crystal; space group; system; theory; remark; result
Ir4Cu; #87; substitutional Ag impurity at the Ir site, doped with 3.12% silver; HSE06; doubtful: the k-mesh, or the interpolation on it, may be too coarse; density of states N(E) averaged over approximately EF ± 0.4 eV 0.611 states/eV per atom
Ca2BiO4; #141; substitutional Sb impurity at the Bi site, site fraction 1/4; TASK; -; density of states N(E) averaged over approximately EF ± 0.4 eV 0.251 states/eV per atom
Hf9In2Ga25; #139; long dopant–dopant distance; HSE03; -; density of states N(E) averaged over approximately EF ± 0.4 eV 0.233 states/eV per atom
Ta4NbGe; Amm2; -; r2SCAN; -; "density of states N(E) averaged over approximately EF ± 0.4 eV 0.728 states/eV per atom; mixing energy relative to Nb5Ge and Ta5Ge in the Cmmm structure 2.245 meV atom⁻¹"
Ag2Nb3Se6Te; #38; -; r2SCAN; -; density of states N(E) averaged over approximately EF ± 0.4 eV 0.396 states/eV per atom
Sr2NiH5; I4mm; -; HSE06; doubtful: a missing or small moment may come from starting with too little spin, or none; density of states N(E) averaged over approximately EF ± 0.4 eV 0.191 states/eV per atom
V6MoMn; Cmmm; -; r2SCAN; -; density of states N(E) averaged over approximately EF ± 0.4 eV 1.116 states/eV per atom
Rh4PtAl5; #123; -; HSE06; -; density of states N(E) averaged over approximately EF ± 0.4 eV 0.220 states/eV per atom